Calculated properties

With r²SCAN, we obtain for the tetragonal Ga₃NbTi₄(100) surface [I4/mcm] (film thickness 10.1 Å) a magnetic moment per atom of 0.49 μB per atom. With GGA-PBEsol, we obtain for tetragonal CrMnPt₆ [P4/mmm] a magnetic moment per atom of 0.84 μB per atom. With r²SCAN, we obtain for rhombohedral Cl₆MoRb [R-3m] a magnetic moment per atom of 0.12 μB per atom. Calculations on the monoclinic MnSn₂Te₄(100) surface [C2/m] (film thickness 6.8 Å) with HSE yield a magnetic moment per atom of 0.49 μB per atom. Calculations on the tetragonal Co₂Ge₂Pd(100) surface [P4/mbm] (film thickness 10.2 Å) with DFT-LDA yield a magnetic moment per atom of 0.15 μB per atom. Calculations on a (10-10)-oriented film of Ga₂Mg₆Mn (around 14 Å in thickness, indices relative to the ordered structure's axes, outermost Ga exchanged for In) with HSE yield a magnetic moment per atom of 0.45 μB per atom. With MVS, we obtain for monoclinic Cs₂HfTe₁₀TiU₂ [P2/m] a magnetic moment per atom of 0.33 μB per atom. With r²SCAN, we obtain for the rhombohedral Al₂CoFe₄(0001) surface [R-3m] (film thickness 5.8 Å) a magnetic moment per atom of 1.56 μB per atom. Calculations on Cd4FeOTe4 [I-4] with r²SCAN yield a magnetic moment per atom of 0.40 μB per atom. Calculations on hexagonal ErNi₃Si₂ [P6/mmm] with GGA-PBEsol yield a magnetic moment per atom of 0.45 μB per atom. Calculations on a (100)-oriented film of Nb₃Ti₇ (around 13 Å in thickness, indices relative to the ordered structure's axes, outermost Ti exchanged for Mn) with GGA-PBEsol yield a magnetic moment per atom of 0.03 μB per atom. Calculations on cubic Ir₃Mn [Pm-3m] with DFT-LDA yield a magnetic moment per atom of 0.48 μB per atom. With GGA-PBEsol, we obtain for a (001)-oriented film of Co₃Ru₂ (roughly 13 Å in thickness, a {110} face of the cubic parent, outermost ruthenium substituted with palladium) a magnetic moment per atom of 1.04 μB per atom. Calculations on Na3FeSiCO7 [P21/m] with GGA-PBEsol (remark: not the ground state) yield a magnetic moment per atom of 0.38 μB per atom. Calculations on Pt2Co3Rh5Ni6 [Fmm2] with r2SCAN+rVV10 yield a magnetic moment per atom of 1.01 μB per atom. Calculations on the orthorhombic Co₂Cu₅(100) surface [Immm] (film thickness 3.7 Å) with GGA-PBEsol yield a magnetic moment per atom of 0.53 μB per atom.